DFT results

At the r2SCAN+rVV10 level, the reaction O-Si(SiCl3)(OH)2* + H2O → O-Si(OH)3* + SiHCl3 (co-reactant's ligand exchange; following O-H* + Si2Cl6 → O-Si(SiCl3)Cl2* + HCl and then O-Si(SiCl3)Cl2* + H2O → O-Si(SiCl3)Cl(OH)* + HCl and then O-Si(SiCl3)Cl(OH)* + H2O → O-Si(SiCl3)(OH)2* + HCl; the grafted Si is bonded to one O of the surface; SiCl3 = trichlorosilyl) on α-cristobalite SiO2(101) with 4.9 single silanols per nm² (1.63 nm² cell) shows a highest occupied level of the slab relative to the vacuum level before the reaction of -7.78 eV, an E_LUMO of the slab vs. vacuum (before the step) of -1.67 eV, a surface-normal dipole of the simulation cell at the TS minus that of the surface before reaction (positive outwards) of -0.47 e Å and a Hirshfeld (stockholder) charge of the reacting O atom in the transition structure of -0.14 e.
According to r2SCAN+rVV10, the reaction N-SiH2(NEt2)* + NH2 → N-SiH2(NEtCHMe)* + NH3 (hydrogen abstraction by a radical; following N-H* + SiH2(NEt2)2 → N-SiH2(NEt2)* + HNEt2; the grafted Si is bonded to one NH of the surface) on (0001) surface of β-Si3N4 covered with NH2 (6.0 nm⁻²) and NH (6.0 nm⁻²) (1.50 nm² cell) has a highest occupied level of the slab relative to the vacuum level before the reaction of -4.36 eV, an E_LUMO of the slab vs. vacuum (before the step) of -0.57 eV and a surface-normal dipole of the simulation cell at the TS minus that of the surface before reaction (positive outwards) of -0.26 e Å.
At the r2SCAN+rVV10 level, the reaction PH3(g) + Cl* → PH2* + HCl(g) (exchange with a surface group; the two bonds swap partners) at a surface Si atom on Cl-terminated Si(111) (1.15 nm² cell) (remark: its k-points omit Γ, so the gap may be too wide) shows a highest occupied level of the slab relative to the vacuum level before the reaction of -6.01 eV, an E_LUMO of the slab vs. vacuum (before the step) of -4.82 eV, a post-reaction HOMO level of the slab relative to E_vac (any gaseous by-product removed) of -5.88 eV and a vacuum-aligned lowest empty level of the slab after reaction and purge of any gaseous product of -4.69 eV.
At the r2SCAN+rVV10 level, the etch step (*Ge)GeF3 + H2O(g) → *GeH + GeF3(OH)(g) (H2O breaking the last Ge-Ge back bond; once the site has reacted with 2 F2) on F-terminated Ge(100)-(2×1) (one F per dimer atom) (1.28 nm² cell) (remark: its k-points omit Γ, so the gap may be too wide; may include the relief of strain in an etched pit; other bonds change too) shows an E_HOMO of the reacted slab (E_vac = 0, any gas product removed) of -7.30 eV and a lowest unoccupied eigenvalue of the reacted slab, referenced to the vacuum level, with no gas-phase products present of -5.84 eV.